Hf6Sn2As (P-62m) was studied in r2SCAN, where its density equals 12.21 g/cm³, its energy above competing phases equals -9 meV/atom, its cohesive energy equals 5.91 eV/atom and its states at Fermi level equals 0.30 per eV per atom.
Tl2MnSnTe4 (I-42m) was studied in r2SCAN, where its density equals 6.80 g/cm³, its energy above competing phases equals -4 meV/atom and its cohesive energy equals 2.87 eV/atom.